When a (100) slab of Cu4Ni3 [C2/m] (5.4 Å thick film) is calculated with PBEsol+SOC, the average DOS within approximately ±0.2 eV of the Fermi level is 1.173 states/eV per atom, the max. atomic spin moment ms is 0.373 μB and the maximum magnitude of the site-projected orbital moment is 0.076 μB.
We ran DFT (r2SCAN) on substitutional As on the Te site (site 2 of 4) in ZrHf4Se6Te4 [P3m1] (site fraction 1/12) and found that its average DOS within approximately ±0.4 eV of the Fermi level is 0.178 states/eV per atom.
When Cu3Ni2Y2 [C2/m] is calculated with DFT (r2SCAN), the mean atomic volume is 16.1 Å³ per atom.
When a neutral vacancy on the O sublattice in HCoO2 [R-3m] (vs. pure elements, 64 atoms/cell) is calculated with DFT (PBEsol), the ΔEf is 3.15 eV.